DFT results

A sheet of PbFI (P4/nmm) (2 layers) was studied in r2SCAN+rVV10, where its mean nearest-neighbor separation equals 2.817 angstrom, its separation of the outermost nuclei along the surface normal equals 15.21 angstrom and its mean interlayer distance equals 9.108 angstrom.
Within MS2, Pd2AgSe4 (Fd-3m) is found to have an average DOS within approximately ±0.4 eV of the Fermi level of 0.495 states/eV per atom.